crystal; symmetry; case; theory; ε_⊥ (normal to the (0001) plane) [%]
WTi4C5; R-3m; -2.25% biaxial strain in the (0001) plane; GGA-PBEsol; 1.411
rhombohedral neodymium oxide fluoride; -; -3% isotropic strain within the (0001) plane; GGA-PBEsol; 3.110
wurtzite magnesium monosulfide; P63mc; -0.8% isotropic strain within the (0001) plane; GGA-PBEsol; 0.875
trigonal Sn2SiGe3; P3m1; +1% isotropic strain within the (0001) plane; GGA-PBEsol; -0.463